DFT results

PBEsol on r2SCAN+rVV10 geometries predicts that a (10-10) slab in vacuum with 6 cation layers cleaved from bulk wurtzite GaN (space group P6_3mc) (2×1 cell, bare, doped with 1 Al for Ga per 33 Å² cell, dopants in the outermost cation layer) (remark: the same calculation in r2SCAN+rVV10 missed its lab check) has an E_seg (referenced to the film center, negative if favorable) of -0.075 eV per Al.

r2SCAN+rVV10 gives a free-standing (0001) film of 6 cation layers cut from hexagonal (P-3m1) La2O3 (indexed on a 3.9 × 3.9 × 6.1 Å cell, 2×2 cell, bare, doped with 1 Al for La per 53 Å² cell, dopants in the outermost cation layer) (remark: this method missed its lab check; includes a lasting rearrangement of the host) an E_seg (referenced to the film center, negative if favorable) of -0.229 eV per Al.

r2SCAN on r2SCAN+rVV10 geometries gives a free-standing (100) slab of polar orthorhombic (Pca21) ZrO2 with 6 cation layers (polar axis c, 1×2 cell, bare, doped with 1 Al for Zr and 1 F for O per 51 Å² cell, dopants in the outermost cation layer) (remark: the same calculation in r2SCAN+rVV10 missed its lab check; the doped film is only metastable; the doped film is only metastable with the dopants in the middle) an E_seg (referenced to the film center, negative if favorable) of -1.366 eV per Al.